We ran ωB97X-D3(BJ) on gaseous Rh((CH3)3CNH)(cod) (cod: 1,5-cyclooctadiene) and found that its dipole moment is 1.28 D.
When Hf₀.₅Zr₀.₅O₂:Al,V (9.38 and 9.38 cat%, respectively) in the monoclinic P21/c phase (zero pressure, one Hf₁₃Zr₁₃Al₃V₃O₆₄ SQS) is calculated with r²SCAN, the mean static permittivity (at fixed strain) is 20.8, the lowest principal static permittivity (at fixed strain) is 16.3, the middle principal static permittivity (at fixed strain) is 22.0 and the highest principal static permittivity (at fixed strain) is 24.1.
We ran r²SCAN on an In atom (bonded to 4 O and 1 H; to 5 O without the defect; 2.09 Å from the defect) at an O vacancy holding one H (charge +1; as H on metal; the missing O was bonded to 3 In and 1 Zn; nearest metals In at 2.0 Å, In at 2.3 Å, Zn at 2.6 Å, In at 2.7 Å and In at 3.6 Å) in a-In-Zn-O (cation ratio In:Zn = 1:3) (remark: such values missed their lab check, which had only other elements; a learned potential made the glass) and found that its quadrupole coupling C_Q of ¹¹⁵In is 374 MHz and its field-gradient asymmetry η is 0.44.
We ran r2SCAN + T-matrix and Boltzmann transport on Si on O's site in bixbyite In2O3 (Ia-3) (charge +4, Si relaxed off the site, like an interstitial beside a vacancy, no free-carrier scattering, 1e20 defects/cm³) (remark: this method missed its lab check on dopants that give free carriers; the defect's scattering is probably a little low) and found that its reduction of the lattice thermal conductivity at 300 K is 52 % and its added thermal resistivity at 300 K is 82 m K/kW.
When the band of the Hf-O stretch of OH bonded to two Hf (one mode per cell) at the reacting site before the step O-MoF5* + H2O → O-MoF4(OH)* + HF (earlier: MoF6 binds at O-H and loses F as HF) on hydroxylated monoclinic HfO2(-111), with 2.3 terminal OH and 2.3 bridging OH per nm² (1.3 nm² cell) is calculated with rev-vdW-DF2 (remark: such values missed their lab check in r2SCAN+rVV10; other bonds also changed, which the equation doesn't show; less sure, as it couples to atoms that were held), the harmonic wavenumber is 518 cm-1.
We ran GGA-PBEsol on Fe6 adsorbed on single-layer 1T-PtSe₂ (non-reacted adsorption configuration) (remark: the same calculation in r2SCAN+rVV10 missed its lab check; a larger cell may hold a lower, longer shape; rests on an intact structure that is metastable against reacting with the surface; the flat form may be barely stable, or a saddle; the flat form isn't level) and found that its energy of the heaped or upright form less the flat-lying form is -0.33 eV.
We ran TASK on an In vacancy near the interface of Al2O3 on In-terminated InP(001) (3.5 Å into the InP from interface 1, the upper cation-terminated (001) face of InP against Al2O3, at a site bonded to 4 P) (remark: one site in one model; shallow levels aren't counted; the defect moves or rebonds away from this site) and found that its stable charge with the Fermi level at the VBM of InP is 1 e and its stable charge with the Fermi level at the CBM of InP is -3 e.
When Se_{O} in beta-gallia (No. 12) (O site, CN = 3 (Ga), d_avg = 1.91 Å, M = 0 μB (q = +4), 1 μB (q = +3), metastable at q = +4) is calculated with HISS (remark: it has rearranged away from the named sites; a lower electronic state was found; one charge is never the lowest (negative U); such values missed their lab check), the relaxation energy (charge +4, from the geometry of charge +3) is 2.82 eV, the Huang Rhys factor (charge +4, from the geometry of charge +3) is 54, the effective phonon energy (charge +4, along the +4/+3 configuration coordinate) is 50 meV, the relaxation energy (charge +3, from the geometry of charge +4) is 2.26 eV, the Huang Rhys factor (charge +3, from the geometry of charge +4) is 83 and the effective phonon energy (charge +3, along the +4/+3 configuration coordinate) is 25 meV.
We ran B2GP-PLYP-D3(BJ)//ωB97X-D3(BJ) on the gas-phase dissociation VCl3(OSiMe3) → VCl2(OSiMe3) + Cl (remark: not checked against measurements) and found that its bond dissociation energy at 0 K is 3.41 eV.
When a copper adatom on silver (110) is calculated with RPBE (remark: the same calculation in r2SCAN+rVV10 missed its lab check on metal adatoms), the adsorption energy from the free atom (negative if bound) is -2.401 eV.
We ran HSE06 on r2SCAN geometries on an O atom (bonded to 2 In, 1 Ga and 1 Zn; 3.23 Å from the defect) at interstitial H (charge +1; as a hydroxyl; nearest metals Zn at 2.5 Å, Zn at 2.6 Å, In at 2.8 Å, In at 2.8 Å and In at 3.2 Å) in amorphous phase of In-Ga-Zn-O with 2:1:2 cation stoichiometry (remark: such values missed their lab check; a learned potential made the glass; includes a lasting rearrangement of the glass) and found that its quadrupole coupling C_Q of ¹⁷O is -3.56 MHz.
When an F atom (in C4F5; bonded to C, and to Mg of the surface; one of 2 alike) of reacted hexafluorobutadiene (split into C4F5 (on Mg and O) and F (on Mg)) on clean MgO(100) surface (coverage = 0.71/nm2) is calculated with PBEsol ΔSCF on r2SCAN+rVV10 geometries (remark: its lab check passed, but had no case like this; other products may be lower), the core-level F 1s binding energy (from the vacuum level of the adsorbate-free surface, calibrated to one measured line) is 691.42 eV.
We ran r2SCAN molecular dynamics on the recoil ejection of TiO from the surface of initially bare TiN(100), then modified (N replaced by 2 O: 5.6 per nm²) (kick along the outward normal to the group TiO as a whole with ligands that it shared with its neighbours, which has 3 Ti-N, 2 Ti-O and 1 O-Ti bonds to the surface and whose Ti lies 1.77 Å below the highest atom, 0.71 nm² cell at 0 K, one trajectory after a recoil of 13.95 eV) and found that its magnetic moment within the TiO's atomic spheres (at 75.96 fs) is 1.28 μB, its magnetic moment within the TiO's atomic spheres (at 91.12 fs) is 1.42 μB, its magnetic moment within the TiO's atomic spheres (at 107.36 fs) is 1.48 μB, its magnetic moment within the TiO's atomic spheres (at 123.4 fs) is 1.39 μB, its magnetic moment within the TiO's atomic spheres (at 142.74 fs) is 1.23 μB and its magnetic moment within the TiO's atomic spheres (at 161.24 fs) is 1.17 μB.
When an ordered monolayer of the thiol C12H23F3S (R-SH → RS* + H*, R = 12,12,12-trifluorododecyl, H* on a surface anion) on bare GaN(10-10) (4.06 molecules per nm², 2 per cell) is calculated with rev-vdW-DF2, the number of gauche bonds in the tails is 0 per cell, the mean number of bonds to the surface is 1.5 per molecule and the mean bond length from the molecule's S to the surface's Ga is 2.42 Å.
When a C atom (bonded to 3 H and In; C-In 2.14 Å) of intact adsorbed InMe3 on F-covered AlN(0001) (3 F per 4 topmost Al) (coverage = 1.00/nm2) is calculated with HSE06 ΔSCF on r2SCAN+rVV10 geometries (remark: not checked against measurements; the slab has an unscreened polarization field; partly dissociated, with a bond stretched by over 18%; at best metastable, as a reacted form is lower; a bond of the surface opens), the core-level C 1s binding-energy shift (relative to C bonded to 3 H and In in gaseous InMe3) is 1.51 eV.
We ran HSE06 + transition-state theory with a kT/h prefactor on a near-interface Si dangling bond with two O and one Si back-bonds at SiO₂ on Si(001) (model 2) (0.9 Å into the amorphous SiO2 from interface 1, total charge 0, reaction: Si-F + H2O → Si-OH + HF) (remark: one path at one site in one model; the products have a lower arrangement; not checked against measurements) and found that its log10 of the zero-point-corrected reverse rate per second (at 125 °C) is 0.2 and its log10 of the zero-point-corrected reverse rate per second (at 400 °C) is 5.6.
When a Cl atom (bonded to Zr of the surface; accepting an H bond from O) of reacted HfCp2Cl2 (split into C10H10ClHf (on O) and Cl (on Zr)) on OH-terminated m-ZrO₂(1̄11) (4.5 bridging OH nm⁻²) (coverage = 0.75/nm2) is calculated with r2SCAN ΔSCF on r2SCAN+rVV10 geometries (remark: its lab check passed, but had no case like this; other products may be lower), the core-level Cl 2p3/2 binding energy (from the vacuum level of the adsorbate-free surface, calibrated to one measured line) is 202.59 eV.
When one HCl molecule in a-SiC:H (42 at.% H, Si₄₀C₄₄H₆₀) (at one cell's bottleneck, in a ring of 9 Si and 9 C atoms, centred 1.63 Å from the nearest atom of the undisturbed glass, closest contact H to H 1.46 Å) is calculated with transition-state theory on r2SCAN+rVV10 (remark: not checked against measurements; the glass is a bond-switching model; for the intact gas, which may also react with the glass; uncertain by an order of magnitude or more; a real film may be far more permeable), the log10 of the permeability in mol/(m s Pa) (that cell's, dilute gas, 25 °C) is -52.9, the log10 of the permeability in mol/(m s Pa) (that cell's, dilute gas, 200 °C) is -39.2 and the log10 of the permeability in mol/(m s Pa) (that cell's, dilute gas, 400 °C) is -32.2.
When the reaction Ru(EtCp)(dmpd)* → Ru(EtCp)* + dmpd* on Ru(10-15) (dmpd: 2,4-dimethylpentadienyl) is calculated with harmonic transition-state theory on rev-vdW-DF2 (remark: this method missed its lab check on barriers; an adsorbate's ring lies on the surface, and has nearly left its metal), the log10 of the backward rate constant in s⁻¹ (300 °C, per site at unit coverages) is -10.1.
When O on C's site next to a vacancy of Si in 3C-SiC (F-43m) (in its lowest form at each charge) is calculated with HSE (remark: the spin is unsure; not checked against measurements), the change in formation energy at a hydrostatic volume change of -1.5% (charge 0) is -32 meV, the change in formation energy at a hydrostatic volume change of +1.5% (charge 0) is 17 meV, the change in formation energy at -2% biaxial strain in the (001) plane in the most favourable orientation (charge 0) is -117 meV, the change in formation energy at +2% biaxial strain in the (001) plane in the most favourable orientation (charge 0) is -23 meV, the change in formation energy at -1% strain under uniaxial stress along [110] in the most favourable orientation (charge 0) is -56 meV and the change in formation energy at +1% strain under uniaxial stress along [110] in the most favourable orientation (charge 0) is -29 meV.
We ran r²SCAN on orthorhombic Cu₃Sn (No. 59) (D0a, b < c < a, uniaxial tension along [100], other stresses relaxed) and found that its true tensile stress (at 10.6% tensile strain) is 5.78 GPa, its true tensile stress (at 11.2% tensile strain) is 5.52 GPa and its true tensile stress (at 12.5% tensile strain) is 5.23 GPa.
We ran BEEF-vdW on rescaled rev-vdW-DF2 geometries on an atomic H adlayer on the stepped Ir(211) surface (H coverage of 15.1 atoms/nm²) (remark: the same calculation in rev-vdW-DF2 missed its lab check on pure metals) and found that its mean adsorption energy per H atom (H taken from gaseous ½ H2, negative if exothermic) is -0.38 eV.
When the reaction Ga(C2H5)3(g) → Ga(C2H5)2* + C2H5* (dissociative adsorption) at two atoms of one trimer (bare As and bare As) on InAs (111)B (clean, 2x2 reconstruction) (in-plane supercell area 1.92 nm²) is calculated with r2SCAN+rVV10 (remark: this method missed its lab check on barriers; other bonds change too), the reverse barrier is 0.72 eV.
We ran r²SCAN on an O atom (bonded to 2 Ga and 1 Zn; 2.83 Å from the defect) at an O vacancy holding one H (charge +1; as H on metal; the missing O was bonded to 1 In and 2 Ga; nearest metals Ga at 1.8 Å, In at 1.9 Å, Ga at 2.8 Å, Ga at 3.3 Å and Ga at 3.4 Å) in amorphous phase of In-Ga-Zn-O with 2:3:1 cation stoichiometry (remark: such values missed their lab check; a learned potential made the glass) and found that its quadrupole coupling C_Q of ¹⁷O is 5.07 MHz and its field-gradient asymmetry η is 0.35.